Computed values

With revTPSS, we obtain for Ga2 N1 Sb1 (space group P3m1) a density of states N(E) averaged over approximately EF ± 0.4 eV of 0.321 states/eV per atom.
With DFT-PBE, we obtain for Nb1 Ta1 (space group Cmmm) a frequency of the lowest Γ-point optical mode (negative values denote imaginary frequencies) of 112.3 cm^-1.
With PET-OMat-S+D3(BJ) (machine-learned potential), we obtain for Cd2 Mg1 Se1 Te2 (space group P3m1) an average volume per atom of 31.9 A^3/atom.
Calculations on Pb6 S5 Se1 (space group P-3m1) ((0001)-plane biaxial strain: +3%) with DFT-r2SCAN yield a computed lowest direct bandgap of 0.775 eV.
Calculations on beta-LiAl (space group Fd-3m) with PBE+D3(BJ) yield a computed bandgap of 0.00 eV. As measured, it has a band gap of 0 eV (NaTl type, metallic, no gap).
With RPBE, we obtain for MnSnNAs (space group P3m1) a density of states N(E) averaged over approximately EF ± 0.2 eV of 0.327 states/eV per atom, a Fermi-surface average of vF of 3.489 10⁵ m/s, a spin polarization P close to the Fermi level of -5.86 % and a largest on-site spin moment of 3.040 μ_B.
With SevenNet-0+D3(BJ) (machine-learned potential), we obtain for O6 Pb2 Sc1 Ta1 (space group Amm2) a Hill shear modulus of 46.69 GPa, an E_VRH of 123.0 GPa, a Poisson's ratio (Hill) of 0.318, an isotropic aggregate VP of 4.452 km s⁻¹, a vt (polycrystal) of 2.302 km s⁻¹ and a θD^el of 319.3 K.
With DFT-PBEsol, we obtain for Ta3Al2C3Si2 (space group R3m) a density of states N(E) averaged over approximately EF ± 0.2 eV of 0.230 states/eV per atom.
With MACE-MPA-0 (machine-learned potential), we obtain for Ba1 Nb2 O6 Sr1 (space group P4/mmm) ((001)-plane biaxial strain: -2.25%) an average volume per atom of 13.5 A^3/atom.
With PET-MAD-S 1.6 (machine-learned potential), we obtain for Hf1 N3 Ti1 Zr1 (space group P3m1) a ΔHf of -1.94 eV atom⁻¹.
Calculations on Al1 Cu3 In2 O6 (space group C2/m) with DFT-PBEsol yield a shortest O–X distance (X in the first shell) of 1.805 Å and a longest O–X distance (X = first-shell neighbor) of 2.178 Å.
Calculations on As1 Ba1 Ca2 P1 (space group P4mm) ((100)-plane biaxial strain: +1.6%) with HSE06@PBE yield a computed bandgap of 2.19 eV.
Calculations on Mn2 O5 Sr2 (space group Pbam) ((010)-plane biaxial strain: -1.5%) with MACE-MPA-0 (machine-learned potential) (remark: not the ground state) yield a strain-induced change in total energy of 2.840 meV atom⁻¹ and an average in-plane normal stress (+ tensile, − compressive) of -2.327 GPa.
With PET-MAD-S 1.6 (machine-learned potential), we obtain for H1 Sc1 Te3 Zn2 (space group P-6m2) a frequency of the lowest Γ-point optical mode (negative values denote imaginary frequencies) of 49.53 cm^-1.
With DFT-r2SCAN, we obtain for Ir1 Rh1 (space group P4/mmm) a computed bandgap of 0.00 eV.
Calculations on Cd5 Se1 Te4 (space group I4/mmm) (under 2 GPa) with CHGNet 0.3.0 (machine-learned potential) (remark: doubtful: it relaxed to a cell whose proportions differ from the given one's by over 8%) yield an average volume per atom of 28.0 A^3/atom.